First-principles data

ZrCu$_{2}$Zn (Fm$\bar{3}$m, cubic); r²SCAN; electrons per atom (filled shells, Zr 4d): 3.7; band centre from the Fermi level (filled shells, Zr 4d): -2.25 eV; electrons per atom (filled shells, Cu 3d): 9.7; band centre from the Fermi level (filled shells, Cu 3d): -3.32 eV; electrons per atom (filled shells, Zn 3d): 9.9; band centre from the Fermi level (filled shells, Zn 3d): -7.13 eV
Sr2Pt4SnAs3 (P-4m2); r²SCAN; electrons per atom (filled shells, Pt 5d): 9.0; band centre from the Fermi level (filled shells, Pt 5d): -3.52 eV; electrons per atom (filled shells, Sn 5s): 1.5; band centre from the Fermi level (filled shells, Sn 5s): -7.70 eV; electrons per atom (filled shells, Sn 5p): 2.8; band centre from the Fermi level (filled shells, Sn 5p): -3.59 eV
Ta$_{6}$FeIn (Pm$\bar{3}$, cubic); r²SCAN; electrons per atom (filled shells, In 5p): 2.5; band centre from the Fermi level (filled shells, In 5p): -3.36 eV
Zn3Sn (P-1); r²SCAN; electrons per atom (filled shells, Zn 3d): 10; band centre from the Fermi level (filled shells, Zn 3d): -7.85 eV; electrons per atom (filled shells, Sn 5s): 1.8; band centre from the Fermi level (filled shells, Sn 5s): -7.40 eV; electrons per atom (filled shells, Sn 5p): 3.6; band centre from the Fermi level (filled shells, Sn 5p): -3.25 eV
Rb$_{2}$Pd$_{3}$PtO$_{6}$ (R$\bar{3}$m, rhombohedral); r²SCAN; electrons per atom (filled shells, Rb 4p): 6.0; band centre from the valence band top (filled shells, Rb 4p): -11.34 eV; electrons per atom (filled shells, Pd 4d): 8.6; band centre from the valence band top (filled shells, Pd 4d): -2.54 eV; electrons per atom (filled shells, Pt 5d): 7.7; band centre from the valence band top (filled shells, Pt 5d): -4.47 eV
Cs$_{2}$GeI$_{2}$Br$_{2}$ (I4/mmm, tetragonal); r²SCAN+rVV10; electrons per atom (filled shells, Cs 5p): 6.0; band centre from the valence band top (filled shells, Cs 5p): -8.01 eV; electrons per atom (filled shells, Ge 4s): 1.9; band centre from the valence band top (filled shells, Ge 4s): -6.92 eV; electrons per atom (filled shells, Ge 4p): 1.8; electrons per atom (filled shells, I 5p): 5.5
YMgGe (I4/mmm, tetragonal); r²SCAN; electrons per atom (filled shells, Y 4d): 2.2; band centre from the Fermi level (filled shells, Y 4d): -1.91 eV; electrons per atom (filled shells, Ge 4s): 1.5; band centre from the Fermi level (filled shells, Ge 4s): -8.41 eV; electrons per atom (filled shells, Ge 4p): 3.6; band centre from the Fermi level (filled shells, Ge 4p): -2.12 eV
Li2PdCl5 (Cmcm); r²SCAN+rVV10; electrons per atom (filled shells, Pd 4d): 8.5; band centre from the Fermi level (filled shells, Pd 4d): -3.58 eV; electrons per atom (filled shells, Cl 3p): 5.5; band centre from the Fermi level (filled shells, Cl 3p): -3.07 eV
C$_{38}$H$_{16}$Cl$_{8}$O$_{4}$S$_{4}$ (P$\bar{1}$, triclinic); r²SCAN+rVV10; electrons per atom (filled shells, C 2p): 2.6; band centre from the valence band top (filled shells, C 2p): -5.99 eV; electrons per atom (filled shells, H 1s): 0.7; band centre from the valence band top (filled shells, H 1s): -6.94 eV; electrons per atom (filled shells, O 2p): 4.6; band centre from the valence band top (filled shells, O 2p): -4.47 eV
Rb3NbBr8 (P63mc); r²SCAN+rVV10; electrons per atom (filled shells, Rb 4p): 6.0; band centre from the valence band top (filled shells, Rb 4p): -9.86 eV; electrons per atom (filled shells, Nb 4d): 3.6; electrons per atom (filled shells, Br 4p): 5.4; band centre from the valence band top (filled shells, Br 4p): -2.13 eV
C$_{8}$H$_{8}$Br$_{2}$CoN$_{2}$S$_{2}$ (C2/c, monoclinic); r²SCAN+rVV10; electrons per atom (filled shells, C 2p): 2.6; band centre from the valence band top (filled shells, C 2p): -5.51 eV; electrons per atom (filled shells, S 3p): 4.3; band centre from the valence band top (filled shells, S 3p): -2.62 eV; electrons per atom (filled shells, Br 4p): 5.6; band centre from the valence band top (filled shells, Br 4p): -2.16 eV
Ti$_{4}$CuAl$_{3}$ (Pmma, orthorhombic); r²SCAN; electrons per atom (filled shells, Ti 3d): 3.0; band centre from the Fermi level (filled shells, Ti 3d): -1.63 eV; electrons per atom (filled shells, Cu 3d): 9.6; band centre from the Fermi level (filled shells, Cu 3d): -3.33 eV; electrons per atom (filled shells, Al 3p): 2.5; band centre from the Fermi level (filled shells, Al 3p): -3.05 eV
AcRh$_{2}$Al$_{5}$ (Immm, orthorhombic); r²SCAN; electrons per atom (filled shells, Ac 6d): 2.2; band centre from the Fermi level (filled shells, Ac 6d): -2.54 eV; electrons per atom (filled shells, Ac 5f): 0.4; band centre from the Fermi level (filled shells, Ac 5f): -2.74 eV; electrons per atom (filled shells, Rh 4d): 8.5; band centre from the Fermi level (filled shells, Rh 4d): -3.04 eV
C$_{16}$H$_{12}$Cl$_{3}$NO$_{4}$ (P1, triclinic); r²SCAN+rVV10; electrons per atom (filled shells, C 2p): 2.7; band centre from the valence band top (filled shells, C 2p): -4.81 eV; electrons per atom (filled shells, H 1s): 0.7; band centre from the valence band top (filled shells, H 1s): -5.60 eV; electrons per atom (filled shells, O 2p): 4.4; band centre from the valence band top (filled shells, O 2p): -3.70 eV
Hf$_{2}$Ni$_{2}$SnGe (Pm, monoclinic); r²SCAN; electrons per atom (filled shells, Sn 5p): 3.1; band centre from the valence band top (filled shells, Sn 5p): -2.76 eV; electrons per atom (filled shells, Ge 4s): 1.4; band centre from the valence band top (filled shells, Ge 4s): -8.86 eV; electrons per atom (filled shells, Ge 4p): 3.2; band centre from the valence band top (filled shells, Ge 4p): -2.85 eV
YbRe$_{3}$O$_{12}$ (P6$_{3}$/m, hexagonal); r²SCAN; electrons per atom (filled shells, Yb 5d): 1.1; band centre from the valence band top (filled shells, Yb 5d): -3.48 eV; electrons per atom (filled shells, Yb 4f): 13; band centre from the valence band top (filled shells, Yb 4f): -1.27 eV; electrons per atom (filled shells, Re 5d): 3.8; band centre from the valence band top (filled shells, Re 5d): -4.15 eV
RbNaHfCl$_{6}$ (P$\bar{3}$1c, trigonal); r²SCAN+rVV10; electrons per atom (filled shells, Rb 4p): 6.0; band centre from the valence band top (filled shells, Rb 4p): -8.09 eV; electrons per atom (filled shells, Hf 5d): 2.4; electrons per atom (filled shells, Cl 3p): 5.5; band centre from the valence band top (filled shells, Cl 3p): -1.07 eV
C$_{4}$H$_{4}$ClN$_{3}$ (Cmce, orthorhombic); r²SCAN+rVV10; electrons per atom (filled shells, Cl 3p): 5.1; band centre from the valence band top (filled shells, Cl 3p): -3.78 eV
ErZnGa (P63mc); r²SCAN; electrons per atom (filled shells, Ga 4p): 2.9; band centre from the Fermi level (filled shells, Ga 4p): -2.34 eV
C$_{10}$H$_{8}$F$_{6}$N$_{8}$O (Cc, monoclinic); r²SCAN+rVV10; electrons per atom (filled shells, N 2p): 3.5; band centre from the valence band top (filled shells, N 2p): -5.16 eV; electrons per atom (filled shells, F 2p): 5.2; band centre from the valence band top (filled shells, F 2p): -6.33 eV
KLaP$_{2}$S$_{6}$ (P2$_{1}$/c, monoclinic); r²SCAN; electrons per atom (filled shells, K 3p): 6.0; band centre from the valence band top (filled shells, K 3p): -12.45 eV; electrons per atom (filled shells, La 5d): 1.6; electrons per atom (filled shells, La 4f): 0.2; band centre from the valence band top (filled shells, La 4f): -1.12 eV; electrons per atom (filled shells, P 3p): 2.9
KCmSiSe$_{4}$ (P2$_{1}$, monoclinic); r²SCAN+rVV10; electrons per atom (filled shells, Se 4p): 4.6; band centre from the valence band top (filled shells, Se 4p): -1.89 eV
Y4Al3Si (Imm2); r²SCAN; electrons per atom (filled shells, Y 4d): 2.0; band centre from the Fermi level (filled shells, Y 4d): -1.56 eV; electrons per atom (filled shells, Al 3p): 2.3; band centre from the Fermi level (filled shells, Al 3p): -2.03 eV; electrons per atom (filled shells, Si 3p): 3.1; band centre from the Fermi level (filled shells, Si 3p): -2.53 eV
C$_{5}$H$_{7}$FO$_{4}$ (P2$_{1}$/c, monoclinic); r²SCAN+rVV10; electrons per atom (filled shells, F 2p): 5.3; band centre from the valence band top (filled shells, F 2p): -4.35 eV